Calculated properties

| Formula | Space group | Functional | Result |
|---|---|---|---|
| CuO4RhZn | #74 | r2SCAN | mean phonon frequency 359 cm-1; Debye temperature of the mean phonon frequency 690 K; widest phonon gap 8 cm-1; zero point energy 66.8 meV/atom; isochoric specific heat at 298 K 0.452 J/(g K) |
| strontium orthoplumbate | #55 | r2SCAN | mean phonon frequency (Sr) 150 cm-1; mean phonon frequency (Pb) 129 cm-1; mean phonon frequency (O) 352 cm-1 |
| CdDy2Te4 | #227 | r2SCAN+rVV10 | mean phonon frequency 98 cm-1; Debye temperature of the mean phonon frequency 187 K; widest phonon gap 6 cm-1; zero point energy 18.2 meV/atom; isochoric specific heat at 298 K 0.180 J/(g K) |
| CrFeO4Zn | #74 | r2SCAN+U | mean phonon frequency (Zn) 187 cm-1; mean phonon frequency (Fe) 248 cm-1; mean phonon frequency (Cr) 317 cm-1; mean phonon frequency (O) 468 cm-1 |
| O6Si2Ti | #15 | r2SCAN | mean phonon frequency (Ti) 338 cm-1; mean phonon frequency (Si) 588 cm-1; mean phonon frequency (O) 521 cm-1 |
| ClCuSeTe | #14 | r2SCAN+rVV10 | mean phonon frequency (Cu) 123 cm-1; mean phonon frequency (Te) 113 cm-1; mean phonon frequency (Se) 145 cm-1; mean phonon frequency (Cl) 162 cm-1 |
| FFeO3Te | #14 | r2SCAN+U | mean phonon frequency (Fe) 258 cm-1; mean phonon frequency (Te) 182 cm-1; mean phonon frequency (O) 427 cm-1; mean phonon frequency (F) 291 cm-1 |
| perovskite lutetium manganite | - | r2SCAN+U | mean phonon frequency (Lu) 126 cm-1; mean phonon frequency (Mn) 293 cm-1; mean phonon frequency (O) 423 cm-1 |
| AgO13Sb5 | #63 | r2SCAN | mean phonon frequency (Ag) 59 cm-1; mean phonon frequency (Sb) 237 cm-1; mean phonon frequency (O) 467 cm-1 |
| AlCuFeO4 | #4 | r2SCAN+U | mean phonon frequency (Cu) 212 cm-1; mean phonon frequency (Fe) 269 cm-1; mean phonon frequency (Al) 406 cm-1; mean phonon frequency (O) 462 cm-1 |
| Ni4P4Ta5 | #87 | r2SCAN | mean phonon frequency (Ta) 141 cm-1; mean phonon frequency (Ni) 205 cm-1; mean phonon frequency (P) 366 cm-1 |
| BaMgS3Zn | #63 | r2SCAN | mean phonon frequency (Ba) 82 cm-1; mean phonon frequency (Mg) 204 cm-1; mean phonon frequency (Zn) 155 cm-1; mean phonon frequency (S) 220 cm-1 |
| Mn2O6Sr3 | #139 | r2SCAN+U | mean phonon frequency (Sr) 145 cm-1; mean phonon frequency (Mn) 293 cm-1; mean phonon frequency (O) 375 cm-1 |
| Ca2NiTe4O10Cl2 | P-1 | r2SCAN+U | mean phonon frequency (Ca) 206 cm-1; mean phonon frequency (Ni) 209 cm-1; mean phonon frequency (Te) 179 cm-1; mean phonon frequency (Cl) 131 cm-1; mean phonon frequency (O) 428 cm-1 |
| BiSr2 | #139 | r2SCAN+rVV10 | mean phonon frequency (Sr) 92 cm-1; mean phonon frequency (Bi) 63 cm-1 |
| rubidium hexafluorozirconate | #164 | r2SCAN | mean phonon frequency (Rb) 77 cm-1; mean phonon frequency (Zr) 235 cm-1; mean phonon frequency (F) 252 cm-1 |
| Rb3I2Cl | P-3m1 | r2SCAN+rVV10 | mean phonon frequency (Rb) 71 cm-1; mean phonon frequency (I) 57 cm-1; mean phonon frequency (Cl) 107 cm-1 |
| CN6Si4Y2 | #14 | r2SCAN | mean phonon frequency (Y) 171 cm-1; mean phonon frequency (Si) 514 cm-1; mean phonon frequency (C) 738 cm-1; mean phonon frequency (N) 595 cm-1 |
| Br2HLa | #194 | r2SCAN+rVV10 | mean phonon frequency (La) 126 cm-1; mean phonon frequency (H) 947 cm-1; mean phonon frequency (Br) 108 cm-1 |
| MnS5Sr2Y | #36 | r2SCAN | mean phonon frequency (Sr) 105 cm-1; mean phonon frequency (Y) 144 cm-1; mean phonon frequency (Mn) 193 cm-1; mean phonon frequency (S) 206 cm-1 |
| K3SbSe3 | #198 | r2SCAN+rVV10 | mean phonon frequency (K) 110 cm-1; mean phonon frequency (Sb) 122 cm-1; mean phonon frequency (Se) 111 cm-1 |
| Ge2Ir2La | #129 | r2SCAN | mean phonon frequency (La) 104 cm-1; mean phonon frequency (Ir) 114 cm-1; mean phonon frequency (Ge) 190 cm-1 |
| NiGa(BO3)2 | P-1 | r2SCAN+U | mean phonon frequency 553 cm-1; Debye temperature of the mean phonon frequency 1061 K; widest phonon gap 244 cm-1; zero point energy 102.9 meV/atom; isochoric specific heat at 298 K 0.616 J/(g K) |
| Na3Y(CO3)3 | Ama2 | r2SCAN | mean phonon frequency (Na) 192 cm-1; mean phonon frequency (Y) 185 cm-1; mean phonon frequency (C) 1013 cm-1; mean phonon frequency (O) 503 cm-1 |